Simulation summary

Q: What does r2SCAN+rVV10 give for ZrTaV2Se6 (space group P1)?
A: The ΔE<sub>f</sub> is -1.2 eV per atom.

Q: What does r2SCAN give for trigonal CoCr<sub>3</sub>Te<sub>6</sub> (space group P-31c, no. 163)?
A: The ΔE<sub>f</sub> is -0.3 eV per atom.

Q: What does r2SCAN+rVV10 give for monoclinic Ta<sub>2</sub>SiO<sub>7</sub> (space group C2, no. 5)?
A: The ΔE<sub>f</sub> is -3.1 eV per atom.

Q: What does r2SCAN+rVV10 give for orthorhombic RhTe<sub>2</sub> (space group Pnma, no. 62) (spin polarization neglected)?
A: The ΔE<sub>f</sub> is -0.5 eV per atom.

Task: estimate the r2SCAN result for monoclinic CoZnB (space group C2/m, no. 12).
Answer: ΔE<sub>f</sub> -0.2 eV per atom

Q: What does r2SCAN+rVV10 give for triclinic ordered AlTe<sub>0.5</sub>S<sub>2.5</sub> (space group P-1, no. 2)?
A: The ΔE<sub>f</sub> is -0.7 eV per atom.

Task: estimate the r2SCAN result for SiBr (space group P-3m1).
Answer: ΔE<sub>f</sub> -0.5 eV per atom

Task: estimate the r2SCAN result for rhombohedral ScZn<sub>2</sub>Ge<sub>3</sub> (space group R-3m, no. 166).
Answer: ΔE<sub>f</sub> -0.2 eV per atom

Task: estimate the r2SCAN result for triclinic FeTa<sub>3</sub>N<sub>6</sub> (space group P-1, no. 2).
Answer: ΔE<sub>f</sub> -1.0 eV per atom

Task: estimate the r2SCAN+rVV10 result for monoclinic CdAl<sub>3</sub>Sb<sub>5</sub> (space group P2<sub>1</sub>, no. 4).
Answer: ΔE<sub>f</sub> -0.1 eV per atom

Q: What does r2SCAN+rVV10 give for HfRu2Te6 (space group Pmn21)?
A: The ΔE<sub>f</sub> is -0.6 eV per atom.

Q: What does r2SCAN give for KCu2Ni2S3 (space group P4mm)?
A: The ΔE<sub>f</sub> is -0.5 eV per atom.

Q: What does r2SCAN give for Ag3(HSeO4)(SeO4) (space group P1)?
A: The ΔE<sub>f</sub> is -0.6 eV per atom.

Task: estimate the r2SCAN+D4 result for LiCdBi (space group P63mc).
Answer: ΔE<sub>f</sub> -0.3 eV per atom

Task: estimate the r2SCAN result for monoclinic Ca<sub>2</sub>NiMoO<sub>6</sub> (space group P2<sub>1</sub>/c, no. 14).
Answer: ΔE<sub>f</sub> -2.5 eV per atom

When Sc2O3 (cubic, Ia-3) is measured, the formation enthalpy is -1908 kJ/mol (298 K).
Q: What does r2SCAN give for hexagonal Sc<sub>2</sub>O<sub>3</sub> (space group P6<sub>3</sub>cm, no. 185)?
A: The ΔE<sub>f</sub> is -3.7 eV per atom.